DFT results

tetragonal TiTe₄(110) surface [P4/mcc], slab thickness = 9.1 Å
functional: r²SCAN
conduction band minimum below the vacuum level: 4.66 eV

trigonal RbGaBiH [P3m1], Sn dopant on a Bi site, 1 in every 9 substituted
functional: PBEsol
remark: doubtful
substitutional energy: 0.68 eV

monoclinic aluminium vanadate (AlVO₄) [C2/m], (001) facet, slab thickness = 18.1 Å
functional: PET-MAD-S 1.6 (machine-learned potential)
γ_surf: 0.56 J m⁻²

D03-ordered triiron aluminide, Co dopant on a Fe site (next to 8 Fe), 1 in every 24 substituted
functional: r²SCAN
electronic DOS in a window of about ±0.4 eV centered on the Fermi energy: 0.753 states/eV per atom
spin polarization around the Fermi energy: -54.52 %
total magnetization of the cell: 58.89 Bohr magnetons
largest on-site spin moment: 2.702 Bohr magnetons

monoclinic CdZnTe₂ [Cm]
functional: r²SCAN
harmonic mean of the directional hole effective masses: 0.285 m_0

tetragonal MoCo₃Al₂ [P4/mmm], In dopant on an Al site, 25% In substitution
functional: r2SCAN+rVV10
electronic DOS in a window of about ±0.4 eV centered on the Fermi energy: 0.587 states/eV per atom

trigonal SrSiVBiO₈ [P3]
functional: r²SCAN
remark: doubtful: the cell is unstable against strain in DFT
G_VRH: 26.35 GPa
aggregate Young's modulus Y (VRH): 67.58 GPa
Poisson's ratio (Hill): 0.282
longitudinal acoustic velocity (polycrystalline average): 4.075 km/s
S-wave velocity of the polycrystalline material: 2.244 km/s
Debye temperature ΘD from the average sound velocity: 314.1 K

cubic MgLa₂Zn [Fm3̄m]
functional: r2SCAN+D3(BJ)-ATM
mean atomic volume: 28.2 Å³/atom